Simulation summary

Q: What does r2SCAN give for La8FeAg2 (C2/m)?
A: The ΔEf is -0.03 eV per atom.